DFT results

When a top Zn atom (originally bonded to 3 O) carrying 1 tfac (the surface has 1 H on its O atoms; tfac = trifluoroacetylacetonate) on ZnO(10-10) (wurtzite, P6_3mc, bare surface) (1.34 nm² cell) is calculated with r²SCAN+rVV10, the Bader partial charge on the zinc atom is 1.37 e, the Σq_Bader over the ligands is -0.76 e, the Δz of the Zn atom (positive outward) is 0.43 Å, the d_min(Zn–surface) is 1.94 Å and the no. of Zn-surface bonds left is 3.